Q: What does DFT-PBEsol give for a S_O center (site 3 of 9) in Nb2TaK3O9 [Pm] (on 1 of 18 sublattice sites) (remark: doubtful: it relaxed to a cell whose proportions differ from the given one's by over 8%)?
A: The theoretical largest spacing between adjacent energy levels near the Fermi level is 1.153 eV and the theoretical energy gap between occupied and unoccupied states is 1.153 eV.